First-principles data

Sc2InGaO6 (space group R3) / HSEsol / computed smallest direct gap 4.803 eV